Computed values

r2SCAN meta-GGA predicts that the interstitial O₂ molecule in InGaZnO₄ (amorphous) (site next to a void, relaxing at q = 0 to triplet O₂ with no O–metal bonds) (remark: a learned potential made the glass; not checked against measurements, and a related check on crystals missed; one site in one model) has a (0/2−) transition level below the conduction band of 0.38 eV, a (0/−) acceptor level below the conduction band of 0.80 eV and a (−/2−) double acceptor level below the conduction band of -0.05 eV.